Computed values

crystal; system; functional; remark; ⁶⁷Zn quadrupolar coupling constant C_Q [MHz]; η (EFG)
amorphous InGaZnO4 (cooled at 270 K/ps); "Zn atom (bonded to 5 O; 2.62 Å from the defect) at interstitial H (charge +1; as a hydroxyl; nearest metals Ga at 2.3 Å, In at 2.5 Å, Ga at 2.5 Å, Zn at 2.6 Å and Ga at 2.7 Å)"; r2SCAN; "such values missed their lab check; a learned potential made the glass"; 20.5; 0.83